interstitial H in a stack of orthorhombic Hf0.5Zr0.5O2 between TiN(111) electrodes with 5.6 more O per nm², 8.1 Å from the electrode's outer plane at interface 1, in the orthorhombic Hf0.5Zr0.5O2, 6.3×10¹³ per cm² | r²SCAN (remark: one site in one model; only one void was searched; not checked against measurements) | formation energy at the Fermi energy of the electrode, using the H2 molecule as the chemical potential reference: 0.09 eV